Calculated properties

In3Ga2P2Sb3 in C2 (-1.6% biaxial strain in the (010) plane) was studied in evGW@r2SCAN, where its theoretical smallest direct gap equals 0.949 eV.
PtSnSeS2 in C2/m was studied in HSE06, where its theoretical smallest direct gap equals 1.962 eV.
indium antimonate (InSbO$_4$) in I$\bar{4}$ was studied in MGGAC, where its theoretical smallest direct gap equals 3.471 eV.
Within r2SCAN, Ca1 Ge1 Mg1 in P6$_3$mc (remark: doubtful: the gap is so narrow that the bands may be crossed or inverted) is found to have a theoretical smallest direct gap of 1.305 eV.
Within HSE06, Ac1 H6 Rh1 in R$\bar{3}$m is found to have a theoretical smallest direct gap of 3.417 eV.
ordered Sn$_{0.5}$Si$_{0.5}$O$_2$ in Pmn2$_1$ (on the lattice of SnGeO4) was studied in HSE06, where its theoretical smallest direct gap equals 3.027 eV.
Within r2SCAN, K1 Na1 Sn1 Sr1 in F$\bar{4}$3m (on the lattice of KNaCaSn) is found to have a theoretical smallest direct gap of 1.367 eV.
Li9NSe3 in Pm-3m was studied in LDA, where its theoretical smallest direct gap equals 2.305 eV.
Ca1 Cl1 O2 Sb1 in P2$_1$/m (-1% biaxial strain in the (001) plane) was studied in r2SCAN, where its theoretical smallest direct gap equals 4.322 eV.
B4 N1 P3 in Imm2 was studied in evGW@r2SCAN, where its theoretical smallest direct gap equals 1.456 eV.
orthorhombic stannous sulfide in Pnma (-2.25% uniaxial strain along [010]) was studied in AM05+SOC, where its theoretical smallest direct gap equals 1.118 eV. As measured, unstrained SnS (orthorhombic, Pnma) has a smallest direct gap of 1.3 eV (bulk).
Hg2 O2 Pb1 S2 Sr1 in P3m1 was studied in mBEEF, where its theoretical smallest direct gap equals 1.620 eV.